Calculated properties

- low quartz (silicon(IV) oxide), pair made of a F atom occupying an O lattice site and a P atom occupying a Si lattice site, charge +1, spin 1/2, about C1 symmetry, nucleus: O with 2 Si at 1.62 Å, 2.77 Å from the atom with the most spin: HSE (remark: this charge is never the stable one) ¹⁷O principal hyperfine coupling constant (smallest in magnitude) -49.5 MHz, principal component of A(¹⁷O) with the second-largest magnitude -49.6 MHz, ¹⁷O principal hyperfine coupling constant (largest in magnitude) -81.5 MHz, core-polarisation term of the isotropic ¹⁷O HFCC 7.65 MHz
- monoclinic HfO2 (space group P21/c), vacancy of Hf next to a vacancy of O, charge -3, spin 1/2, on the O site with 3 Hf at a mean 2.08 Å, about C1 symmetry, nucleus: O with 2 Hf at 1.93 Å, 3.74 Å from the atom with the most spin: HSE ¹⁷O principal hyperfine coupling constant (smallest in magnitude) -4.30 MHz, principal component of A(¹⁷O) with the second-largest magnitude -4.37 MHz, ¹⁷O principal hyperfine coupling constant (largest in magnitude) -8.01 MHz, core-polarisation term of the isotropic ¹⁷O HFCC 0.82 MHz